{"formula": "Fe2CoPd3Ni2", "sg": "R3m, No. 160", "xc": "r2SCAN meta-GGA", "D(E) averaged from about 0.2 eV below to about 0.2 eV above EF [states/eV per atom]": 0.926, "spin polarization near EF [%]": -66.62, "maximum local spin moment [μB]": 3.142}
{"formula": "Pd2S", "sg": "P63/mmc, No. 194", "xc": "DFT-LDA", "D(E) averaged from about 0.2 eV below to about 0.2 eV above EF [states/eV per atom]": 0.603}